{"compound": "dimerized Si(100) (2×1) with a monolayer of H, one on each dimer atom", "system": "Ni atom (in C5H7NiO2; bonded to 2 O, and to 2 Si of the surface) of the adsorbed product of the step Si-H* + Ni(acac)2 → Si-Ni(acac)* + Hacac, surface concentration Γ = 0.85 nm⁻²", "method": "r²SCAN ΔSCF on r²SCAN+rVV10 geometries", "remark": "not checked against measurements; the product may have lower forms; less sure for a transition metal in a compound", "core-level Ni 2p3/2 binding-energy shift (relative to Ni bonded to 4 O in gaseous Ni(acac)2) [eV]": -2.57, "initial-state part of the Ni 2p3/2 shift (relative to Ni bonded to 4 O in gaseous Ni(acac)2) [eV]": -0.23, "final-state (screening) part of the Ni 2p3/2 shift (relative to Ni bonded to 4 O in gaseous Ni(acac)2) [eV]": -2.34}
{"compound": "cubic Mo3Si", "space_group": "Pm-3n", "system": "S interstitial (S_i), additional low-energy S_i geometry, neighbours Si ×1 and Mo ×4, nearest pristine-lattice Si site at 1.33 Å", "method": "r2SCAN", "net Bader charge of sulfur [e]": -1.45, "V_Bader(S) [Å^3]": 14.3}
{"compound": "wurtzite-structure GaN containing 4.17 at.% magnesium and 4.17 at.% germanium relative to total cations", "system": "zero pressure, single Ga44Mg2Ge2N48 SQS realization, lowest switching path found with all atoms free to move independently, 48 f.u.", "method": "r²SCAN+rVV10", "cell volume per cation at the saddle point [Å^3]": 23.26, "c/a (TS)": 1.650, "calculated band gap Eg (at the transition state) [eV]": 2.23}
{"compound": "CH3CH2I* dissociation to C2H5* + I* on CH2CHCHCH2/Ru(0001) with 2.0 CH2CHCHCH2 species/nm²", "system": "simulation cell of 1.02 nm² in the surface plane", "method": "rev-vdW-DF2", "remark": "the barrier may be too low, as DFT didn't follow the whole path", "breaking C-I bond distance at the TS [Å]": 2.87, "magnitude of the imaginary vibrational wavenumber at the saddle point, slab kept rigid [cm⁻¹]": 98, "q_Bader(ads) at the TS [e]": -0.17, "ZPE difference between transition state and initial state [eV]": -0.07}